First-principles data

Crystal & Space group & Case & lab value & Theory & Result \\
\hline
Co2 Si2 Y1 (001) & I4/mmm, no. 139 & no spin & - & PBEsol & work function 2.82 eV \\
K1 S1 Se1 Te2 Tl3 & P2$_{1}$, no. 4 & temperature: 300 & - & r2SCAN+rVV10 & r2SCAN Boltzmann-transport lattice thermal conductivity κ$_{l}$ along the best-conducting direction at 300 K 0.56 W/mK; direction-averaged phonon thermal conductivity of the isotopically pure crystal at 300 K from the Boltzmann transport equation with r2SCAN 0.35 W/mK; r2SCAN BTE 4ph share of heat-carrying phonon scattering at T = 300 K 28.1 %; phonon mean free path at 50% cumulative lattice thermal conductivity at 300 K (BTE, r2SCAN) 5.1 nm; phononic thermal conductivity κ$_{ph}$ parallel to the crystallographic a axis at 300 K from the BTE at the r2SCAN level 0.56 W/mK; BTE-calculated b-direction phonon thermal conductivity κ$_{ph}$ at 300 K in r2SCAN 0.25 W/mK \\
Al8 Ir7 Os1 & Pm$\bar{3}$m, no. 221 & spin-orbit: if heavy & - & the Boltzmann equation for a metal (on r2SCAN's electron-phonon coupling, with PBEsol's spin-orbit correction) & ρ$_{ph}$(300 K) from r2SCAN with any SOC correction 2.30 micro-ohm cm; phonon-limited resistivity at 300 K along the most conductive direction (r2SCAN, with any spin-orbit correction) 2.30 micro-ohm cm; resistivity along the most resistive direction divided by that along the least resistive (r²SCAN, any spin-orbit correction included) 1.00; conduction-electron mean free path at 300 K calculated with r2SCAN plus any correction for spin-orbit interaction 133.1 nm; Drude relaxation time at 300 K 113.1 fs; electrical resistivity of a square nanowire 8 nm wide at 300 K (r2SCAN, with any SOC correction) 35.6 micro-ohm cm \\
Ga1 In4 Ir2 Rh1 & P$\bar{4}$n2, no. 118 & - & - & PBEsol & volume 17.9 Å3/atom \\
B6 Nb1 Y1 Zr1 & R3m, no. 160 & - & - & r2SCAN & calculated energy gap 0.00 eV \\
zinc silicon arsenide (ZnSiAs$_{2}$) & I2$_{1}$2$_{1}$2$_{1}$, no. 24 & carriers: holes & - & HSE06 with spin-orbit coupling where it matters, averaged at 300 K, over all directions & HSE06 mean hole effective mass m$_{h}$* 0.41 mₑ \\
MoO3 & R-3c & - & - & r2SCAN with the gap of HSE06, with independent particles & film k at 248 nm 2.41; index of refraction of the film at 248 nm 2.12 \\
S2 Te1 Zn3 (100) & Cmc2$_{1}$, no. 36 & - & - & r2SCAN+rVV10 & specific surface energy 0.50 J m⁻² \\
P2 Sc3 Te1 & P6$_{3}$/mmc, no. 194 & - & - & r2SCAN+rVV10 & bulk modulus B 93 GPa \\
Cu1 K2 O7 V2 & P$\bar{4}$2$_{1}$m, no. 113 & - & - & r2SCAN+rVV10 & magnetization M 0.00 Bohr magnetons per atom \\
In1 O4 Sc1 Sr1 & Pmc2$_{1}$, no. 26 & - & - & r2SCAN & volume 12.9 Å3/atom \\
B19 Mg$_{0.5}$Cd$_{0.5}$ & - & - & - & revTPSS & magnetization M 0.00 Bohr magnetons per atom \\
KTi2F6 & Fm-3m & - & - & r2SCAN & density ρ 3.10 g/cc; energy above the lowest-energy combination of other phases 44 meV/atom; total DOS at the Fermi energy 0.88 per eV per atom \\
tungsten trioxide (WO$_{3}$) & Cc, no. 9 & - & WO3 (P21/c): static permittivity = 300 & r2SCAN+U & ε(0) 50.1 \\
Cu2 Si1 Te3 & Cc, no. 9 & temperature: 600, bands: hse06, carriers: electrons, doping: 19 & - & perturbation theory (r2SCAN) & optical dielectric constant (AMSET input) 14.6 \\
Mo3Si4As4Se2S6 & Cm & - & - & r2SCAN & modulus of rigidity 18 GPa; modulus of elasticity 45 GPa \\
B6Sb & R-3m & - & - & r2SCAN+rVV10 with the gap of HSE06, with independent particles & film k at 633 nm 0.00; index of refraction of the film at 633 nm 2.92 \\
Au1 Cu2 Hf3 Zr3 (001) & I4mm, no. 107 & - & - & r2SCAN & specific surface energy 1.45 J m⁻² \\
LaNiSn2 & Cmcm & (001) surface, no spin & - & r2SCAN & specific surface energy 0.92 J m⁻² \\
K1 P3 & R3, no. 146 & - & - & r2SCAN & heat of formation -0.40 eV per atom \\
Fe1 Li1 O4 Pt1 & Imma, no. 74 & - & - & r2SCAN & modulus of rigidity 55 GPa; modulus of elasticity 144 GPa \\
Al3 Cs3 O1 S1 Se4 & P$\bar{1}$, no. 2 & - & - & r2SCAN & volume 32.9 Å3/atom \\
BaMg4SnSb2 & R-3m & temperature: 900, bands: hse06, carriers: electrons, doping: 19 & - & perturbation theory (r2SCAN) & optical dielectric constant (AMSET input) 10.7 \\
Co1 Ge1 La1 & P4/nmm, no. 129 & - & - & r2SCAN & density ρ 7.07 g/cc; energy above the lowest-energy combination of other phases 37 meV/atom; cohesive energy (E$_{coh}$) 4.78 eV per atom; total DOS at the Fermi energy 0.44 per eV per atom \\